Q: What does r2SCAN+rVV10//rev-vdW-DF2 give for the reaction Co(acac)3(g) + AlH3(N(CH3)3)(g) → CoAl(s) + 11/2 C2H4(g) + HCN(g) + 6 CO(g) + 5 H2(g) (acac: acetylacetonate) (remark: this method missed its lab check, putting depositions too far uphill)?
A: The reaction energy (electronic) is 14.71 eV, the reaction Gibbs energy at 200 °C with all gaseous species at partial pressures of 1 bar is 1.87 eV, the reaction Gibbs energy at 300 °C with all gaseous species at partial pressures of 1 bar is -0.45 eV and the reaction Gibbs energy at 400 °C with all gaseous species at partial pressures of 1 bar is -2.76 eV.

Q: What does RPBE//rev-vdW-DF2 give for the reaction 4 RhAl(s) + [Al(N(CH3)2)3]2(g) → 6 AlN(s) + 4 Rh(s) + 3 C(s) + 9 CH4(g) (remark: this method missed its lab check, putting depositions too far uphill)?
A: The reaction energy (electronic) is -9.38 eV, the reaction Gibbs energy at 200 °C with all gaseous species at partial pressures of 1 bar is -14.78 eV, the reaction Gibbs energy at 300 °C with all gaseous species at partial pressures of 1 bar is -15.74 eV and the reaction Gibbs energy at 400 °C with all gaseous species at partial pressures of 1 bar is -16.67 eV.

Task: estimate the rev-vdW-DF2 result for the reaction 2 Ru(dmbd)(CO)3(g) + 6 SiH3Cl(g) → Ru2Si3(s) + 3 SiCl2(g) + 6 C2H2(g) + 6 CO(g) + 13 H2(g) (dmbd: 2,3-dimethylbutadiene) (remark: this method missed its lab check, putting depositions too far uphill).
Answer: reaction energy (electronic) 21.46 eV, reaction Gibbs energy at 200 °C with all gaseous species at partial pressures of 1 bar 6.35 eV, reaction Gibbs energy at 300 °C with all gaseous species at partial pressures of 1 bar 3.64 eV and reaction Gibbs energy at 400 °C with all gaseous species at partial pressures of 1 bar 0.93 eV

Q: What does optB88-vdW//rev-vdW-DF2 give for the reaction 10 NiAl(s) + [Al(N(CH3)2)3]2(g) → 2 Ni5Al3(s) + 6 AlN(s) + 3 C(s) + 9 CH4(g) (remark: this method missed its lab check, putting depositions too far uphill)?
A: The reaction energy (electronic) is -15.64 eV, the reaction Gibbs energy at 200 °C with all gaseous species at partial pressures of 1 bar is -20.83 eV, the reaction Gibbs energy at 300 °C with all gaseous species at partial pressures of 1 bar is -21.74 eV and the reaction Gibbs energy at 400 °C with all gaseous species at partial pressures of 1 bar is -22.64 eV.

Q: What does rev-vdW-DF2 give for the net deposition reaction Mo(CO)6 (g) + 4 SiH3Cl (g) -> MoSi2 (s) + 2 SiCl2 (g) + 6 CO (g) + 6 H2 (g) (remark: this method missed its lab check, putting depositions too far uphill)?
A: The reaction energy (electronic) is 5.89 eV, the reaction Gibbs energy at 200 °C with all gaseous species at partial pressures of 1 bar is -0.26 eV, the reaction Gibbs energy at 300 °C with all gaseous species at partial pressures of 1 bar is -1.41 eV and the reaction Gibbs energy at 400 °C with all gaseous species at partial pressures of 1 bar is -2.56 eV.

Task: estimate the rev-vdW-DF2 result for the reaction Ru(dmbd)(CO)3(g) + 15 H2O(g) → Ru(s) + 9 CO2(g) + 20 H2(g) (dmbd: 2,3-dimethylbutadiene) (remark: this method missed its lab check, putting depositions too far uphill).
Answer: reaction energy (electronic) 6.65 eV, reaction Gibbs energy at 200 °C with all gaseous species at partial pressures of 1 bar -3.38 eV, reaction Gibbs energy at 300 °C with all gaseous species at partial pressures of 1 bar -4.73 eV and reaction Gibbs energy at 400 °C with all gaseous species at partial pressures of 1 bar -6.13 eV

Task: estimate the RPBE//rev-vdW-DF2 result for the overall reaction IrF6(g) + (3/2) SiH4(g) = Ir(s) + (3/2) SiF4(g) + 3 H2(g) (remark: this method missed its lab check, putting depositions too far uphill).
Answer: reaction energy (electronic) -12.91 eV, reaction Gibbs energy at 200 °C with all gaseous species at partial pressures of 1 bar -13.98 eV, reaction Gibbs energy at 300 °C with all gaseous species at partial pressures of 1 bar -14.19 eV and reaction Gibbs energy at 400 °C with all gaseous species at partial pressures of 1 bar -14.40 eV

Task: estimate the optB88-vdW//rev-vdW-DF2 result for the reaction Ti(N(CH3)2)2Cl2(g) + 11/3 Al(C2H5)3(g) → Al3Ti(s) + 2/3 AlCl3(g) + 2 CH3NCH2(g) + 11 C2H4(g) + 13/2 H2(g) (remark: this method missed its lab check, putting depositions too far uphill).
Answer: reaction energy (electronic) 12.63 eV, reaction Gibbs energy at 200 °C with all gaseous species at partial pressures of 1 bar 1.26 eV, reaction Gibbs energy at 300 °C with all gaseous species at partial pressures of 1 bar -0.71 eV and reaction Gibbs energy at 400 °C with all gaseous species at partial pressures of 1 bar -2.67 eV

Q: What does RPBE//rev-vdW-DF2 give for the reaction Ru(chd)(CO)3(g) + 8 Al(CH3)3(g) → RuAl6(s) + 2 AlH(CH3)2(g) + C6H6(g) + 3 CO(g) + 20 CH3(g) (chd: 1,3-cyclohexadiene) (remark: this method missed its lab check, putting depositions too far uphill)?
A: The reaction energy (electronic) is 34.17 eV, the reaction Gibbs energy at 200 °C with all gaseous species at partial pressures of 1 bar is 21.17 eV, the reaction Gibbs energy at 300 °C with all gaseous species at partial pressures of 1 bar is 18.89 eV and the reaction Gibbs energy at 400 °C with all gaseous species at partial pressures of 1 bar is 16.64 eV.

Q: What does rev-vdW-DF2 give for the reaction Rh(CH2CHCH2)(CO)2(g) + 3 (CH3)2NNH2(g) → Rh(s) + 3 CH3NCH2(g) + 3 HCN(g) + 2 CO(g) + 11/2 H2(g) (remark: this method missed its lab check, putting depositions too far uphill)?
A: The reaction energy (electronic) is 6.61 eV, the reaction Gibbs energy at 200 °C with all gaseous species at partial pressures of 1 bar is -1.38 eV, the reaction Gibbs energy at 300 °C with all gaseous species at partial pressures of 1 bar is -2.71 eV and the reaction Gibbs energy at 400 °C with all gaseous species at partial pressures of 1 bar is -4.05 eV.

Task: estimate the optB88-vdW//rev-vdW-DF2 result for the reaction 31 NiCp2(g) + 12 SiHCl3(g) + 167 H2(g) → Ni31Si12(s) + 155 C2H4(g) + 36 HCl(g) (remark: this method missed its lab check, putting depositions too far uphill).
Answer: reaction energy (electronic) -30.40 eV, reaction Gibbs energy at 200 °C with all gaseous species at partial pressures of 1 bar -19.81 eV, reaction Gibbs energy at 300 °C with all gaseous species at partial pressures of 1 bar -22.13 eV and reaction Gibbs energy at 400 °C with all gaseous species at partial pressures of 1 bar -23.81 eV

Q: What does optB88-vdW//rev-vdW-DF2 give for the reaction Ni(CH2CHCH2)Cp(g) + 2/3 Si3H8(g) → NiSi2(s) + 4 C2H2(g) + 11/3 H2(g) (remark: this method missed its lab check, putting depositions too far uphill)?
A: The reaction energy (electronic) is 6.67 eV, the reaction Gibbs energy at 200 °C with all gaseous species at partial pressures of 1 bar is 2.21 eV, the reaction Gibbs energy at 300 °C with all gaseous species at partial pressures of 1 bar is 1.41 eV and the reaction Gibbs energy at 400 °C with all gaseous species at partial pressures of 1 bar is 0.59 eV.

Q: What does RPBE//rev-vdW-DF2 give for the reaction Mo((CH3)3CN)2(N(CH3)2)2(g) + 6 N2H4(g) → Mo(s) + 12 HCN(g) + 21 H2(g) + 2 N2(g) (remark: this method missed its lab check, putting depositions too far uphill)?
A: The reaction energy (electronic) is 16.56 eV, the reaction Gibbs energy at 200 °C with all gaseous species at partial pressures of 1 bar is -7.02 eV, the reaction Gibbs energy at 300 °C with all gaseous species at partial pressures of 1 bar is -10.80 eV and the reaction Gibbs energy at 400 °C with all gaseous species at partial pressures of 1 bar is -14.64 eV.

Q: What does optB88-vdW//rev-vdW-DF2 give for the reaction Ta((CH3)3CN)(N(CH3)2)3(g) + 3 Al(CH3)3(g) → Al3Ta(s) + CH3C(CH2)CH3(g) + 3 CH3NCH2(g) + 5/4 C2H4(g) + HCN(g) + 3/2 H2(g) + 11/2 CH4(g) (remark: this method missed its lab check, putting depositions too far uphill)?
A: The reaction energy (electronic) is 4.29 eV, the reaction Gibbs energy at 200 °C with all gaseous species at partial pressures of 1 bar is -1.59 eV, the reaction Gibbs energy at 300 °C with all gaseous species at partial pressures of 1 bar is -2.68 eV and the reaction Gibbs energy at 400 °C with all gaseous species at partial pressures of 1 bar is -3.76 eV.

Task: estimate the r2SCAN+rVV10//rev-vdW-DF2 result for the reaction Ni(Me-amd)2(g) + 2 Al(C2H5)3(g) → Ni(s) + 2 Al(Me-amd)(C2H5)2(g) + C2H4(g) + C2H6(g) (Me-amd: N,N'-dimethylacetamidinate) (remark: this method missed its lab check, putting depositions too far uphill).
Answer: reaction energy (electronic) -4.01 eV, reaction Gibbs energy at 200 °C with all gaseous species at partial pressures of 1 bar -4.55 eV, reaction Gibbs energy at 300 °C with all gaseous species at partial pressures of 1 bar -4.67 eV and reaction Gibbs energy at 400 °C with all gaseous species at partial pressures of 1 bar -4.78 eV

Q: What does RPBE//rev-vdW-DF2 give for the reaction 3 Ir(acac)3(g) + 5 SiH3N(CH3)2(g) → Ir3Si5(s) + 9 CH3CHCH2(g) + 9 CH2CO(g) + 1/4 C2H4(g) + 9/2 CO2(g) + 5 HCN(g) + 15 H2(g) (acac: acetylacetonate) (remark: this method missed its lab check, putting depositions too far uphill)?
A: The reaction energy (electronic) is 12.46 eV, the reaction Gibbs energy at 200 °C with all gaseous species at partial pressures of 1 bar is -16.37 eV, the reaction Gibbs energy at 300 °C with all gaseous species at partial pressures of 1 bar is -21.54 eV and the reaction Gibbs energy at 400 °C with all gaseous species at partial pressures of 1 bar is -26.70 eV.